Calculated properties

Calculations on MeOH adsorbed on Ge(100)-(2×1), with one Cl on each dimer atom (coverage 0.78 per nm², intact) with r2SCAN+rVV10 (remark: not checked against measurements) yield an adsorption energy (negative if bound) of -0.39 eV.
With ωB97M-V//r2SCAN+rVV10, we obtain for PCl3 on clean anatase TiO2(101) (molecularly adsorbed at 0.86 per nm²) (remark: not checked against measurements; at best metastable, as a reacted form is lower in r2SCAN+rVV10) an adsorption energy (negative if bound) of -0.77 eV.
Calculations on H2O/α-cristobalite SiO2(101) with 4.9 OCH3 nm⁻² (molecularly adsorbed at 0.61 per nm²) with RPBE-D3//r2SCAN+rVV10 (remark: not checked against measurements; at best metastable, as a reacted form is lower in r2SCAN+rVV10) yield an adsorption energy (negative if bound) of -0.38 eV.
With r2SCAN+rVV10, we obtain for adsorbed F on the (2×1)-reconstructed Si(100) surface with each dimer atom capped by one Br (adsorbate density 0.85 nm^-2) (remark: not checked against measurements; a bond of the surface opens) an adsorption energy (negative if bound) of -3.66 eV and an adsorption energy with respect to 1/2 F2(g) of -2.80 eV.
Calculations on adsorbed Al(CH3)F2 on Al/Co-terminated CoAl(110) with r2SCAN+rVV10//rev-vdW-DF2 (remark: the same calculation in rev-vdW-DF2 missed its lab check; some starts fell apart, so it may be short-lived; the slab's lower magnetic state isn't used) yield an adsorption energy E_ads (negative = bound) of -1.86 eV and a formation energy ΔEf with respect to solid aluminum and gaseous CH4, HF and H2 of -3.89 eV.
With RPBE, we obtain for N2H4(ads) on clean Cu(111) (molecularly adsorbed at 1.14 per nm²) (remark: the same calculation in r2SCAN+rVV10 missed its lab check) an adsorption energy (negative if bound) of -0.12 eV.
With r2SCAN+rVV10//rev-vdW-DF2, we obtain for Mo(110) with adsorbed CH3NH2 (remark: the same calculation in rev-vdW-DF2 missed its lab check) an adsorption energy E_ads (negative = bound) of -1.39 eV and a formation energy relative to CH4(g), NH3(g) and H2(g) of -0.24 eV.
With RPBE-D3//r2SCAN+rVV10, we obtain for atomic hydrogen on the bare GaSb(110) surface (adsorbate density 0.63 nm^-2) (remark: the same calculation in r2SCAN+rVV10 missed its lab check; a self-trapped state could be lower; the gap nearly closes, so it's sensitive to the cell and method) an adsorption energy (negative if bound) of -1.80 eV and an adsorption energy with respect to 1/2 H2(g) of 0.49 eV.
With RPA@PBEsol//r2SCAN+rVV10, we obtain for H2S adsorption complex on hydroxylated rutile SnO2(110) (4.7 terminal OH/nm², 4.7 bridging OH/nm²) (molecularly adsorbed at 0.78 per nm²) (remark: not checked against measurements; depends on the slab's thickness) an adsorption energy (negative if bound) of -0.22 eV.
Calculations on SiH2(NHtBu)2 adsorbed on bare InP(110) (molecularly adsorbed at 0.68 per nm²) with HSE06-D3//r2SCAN+rVV10 (remark: the same calculation in r2SCAN+rVV10 missed its lab check) yield an adsorption energy (negative if bound) of -1.57 eV.
With ωB97M-V//r2SCAN+rVV10, we obtain for HfCl4 adsorbate on non-crystalline HfO2 with an areal density of 6.7 OH groups per nm² (molecularly adsorbed at 0.84 per nm²) (remark: not checked against measurements; one small patch, and a learned potential made the glass) an adsorption energy (negative if bound) of -3.01 eV.
Calculations on H2 adsorbed on B-precovered Ir(111) with 23.3 B atoms per nm² (A = 1.03 nm²) with r2SCAN+rVV10//rev-vdW-DF2 (remark: the same calculation in rev-vdW-DF2 missed its lab check on clean surfaces; the search may have missed a lower arrangement of the layer) yield an adsorption energy E_ads (negative = bound) of -0.09 eV and a change in adsorption energy relative to the clean surface (positive = weaker binding) of -0.03 eV.
Calculations on HNEtMe adsorbed on hydroxylated monoclinic ZrO2(-111), with 4.5 bridging OH per nm² (molecularly adsorbed at 0.75 per nm²) with ωB97M-V//r2SCAN+rVV10 (remark: not checked against measurements) yield an adsorption energy (negative if bound) of -1.44 eV.
Calculations on SiH4 adsorbed on Si-terminated C54-TiSi2(111) precovered with 17.6 Ti per nm² (1.36 nm² cell) with r2SCAN+rVV10//rev-vdW-DF2 (remark: the same calculation in rev-vdW-DF2 missed its lab check on clean surfaces; may include the slab's own magnetism; an adsorbed state may be short-lived; it may split as it lands) yield an adsorption energy E_ads (negative = bound) of -0.48 eV.
Calculations on a freestanding WSe2 monolayer with adsorbed PH3 (molecularly adsorbed at 0.66 per nm²) with r2SCAN+rVV10 (remark: not checked against measurements) yield an adsorption energy (negative if bound) of -0.18 eV.
With r2SCAN+rVV10, we obtain for atomic H adsorbed on hydroxylated α-Al2O3(0001), with 15.3 bridging OH per nm² (adsorbate density 0.73 nm^-2) (remark: not checked against measurements) an adsorption energy (negative if bound) of -0.16 eV and an adsorption energy with respect to 1/2 H2(g) of 2.17 eV.
Calculations on adsorbed HCHO on Al/Ni-terminated NiAl(110) with optB88-vdW//rev-vdW-DF2 (remark: the same calculation in rev-vdW-DF2 missed its lab check) yield an adsorption energy E_ads (negative = bound) of -1.26 eV and a formation energy relative to CH4(g), H2O(g) and H2(g) of 1.00 eV.
With r2SCAN+rVV10//rev-vdW-DF2, we obtain for SiF3N(CH3)2 on Si-terminated NiSi2(111) (remark: the same calculation in rev-vdW-DF2 missed its lab check) an adsorption energy E_ads (negative = bound) of -0.54 eV and a formation energy with gas-phase CH4, NH3, SiH4, HF and H2 molecules as reference of -3.19 eV.
Calculations on AlCl3 adsorbate on non-crystalline Ta2O5 with an areal density of 4.7 OH groups per nm² (molecularly adsorbed at 0.79 per nm²) with rev-vdW-DF2//r2SCAN+rVV10 (remark: not checked against measurements; partly dissociated, with a bond stretched by over 18%; one small patch, and a learned potential made the glass; counts from the monomer, though the vapour can be largely dimers; the surface is metastable, as it has a lower form) yield an adsorption energy (negative if bound) of -2.28 eV.
Calculations on amorphous Si3N4 with 4.3 NH2 and 4.3 NH per nm², with adsorbed NF3 (molecularly adsorbed at 0.86 per nm²) with r2SCAN+rVV10 (remark: not checked against measurements; one small patch, and a learned potential made the glass; the surface is metastable, as it has a lower form; at best metastable, as a reacted form is lower in r2SCAN+rVV10) yield an adsorption energy (negative if bound) of -0.30 eV.
Calculations on MoOBr3/MoSi2(110) (tetragonal phase, Mo/Si-terminated) with rev-vdW-DF2 (remark: this method missed its lab check) yield an adsorption energy E_ads (negative = bound) of -4.98 eV and a formation energy ΔEf with respect to solid molybdenum and gaseous HBr, H2O and H2 of -5.66 eV.
With optB88-vdW//rev-vdW-DF2, we obtain for C6H6 on Al-terminated gamma-TiAl(110) (remark: the same calculation in rev-vdW-DF2 missed its lab check) an adsorption energy E_ads (negative = bound) of -0.56 eV and an energy of formation from CH4(g) and H2(g) of 5.72 eV.
With r2SCAN+rVV10//rev-vdW-DF2, we obtain for SiBr3Cl on Si-terminated NbSi2(10-12) (remark: the same calculation in rev-vdW-DF2 missed its lab check) an adsorption energy E_ads (negative = bound) of -0.51 eV and an E_form using HCl, SiH4, HBr and H2 gases as references of -3.68 eV.
Calculations on SiH4 adsorbate on bixbyite Y2O3(111) bearing 9.3 F per nm² from fluorination (molecularly adsorbed at 0.52 per nm²) with HSE06-D3//r2SCAN+rVV10 (remark: not checked against measurements; one of several forms of this termination) yield an adsorption energy (negative if bound) of -0.50 eV.